Simulation summary

## near-interfacial In_i defect in an a-HfO$_{2}$/a-InGaZn$_{4}$O$_{7}$ stack, z = 0.4 Å into a-HfO$_{2}$ (z = 0 at interface 1), nearest bonded atoms 4 O at q = +3 and 3 O at q = +1
TASK results
remark: one site in one model; one charge is only metastable; includes a wider rearrangement of the stack; the defect moves or rebonds away from this site; not converged with the cell's size; its depth differs with its charge; the same calculation in HSE06 missed its lab check
transition level above valence band of amorphous InGaZn4O7 (+3/+2): 3.36 eV
transition level above valence band of amorphous InGaZn4O7 (+3/+1): 2.77 eV

## V_O with added N near the a-Al$_{2}$O$_{3}$/a-InGaZn$_{4}$O$_{7}$ interface, in the amorphous InGaZn$_{4}$O$_{7}$, 0.2 Å away from interface 2
HSE06 hybrid DFT results
remark: one site in one model; one charge is only metastable; the glass itself may hold the carrier; includes a wider rearrangement of the stack; this method missed its lab check
transition level above valence band of amorphous InGaZn4O7 (+2/+1): 2.78 eV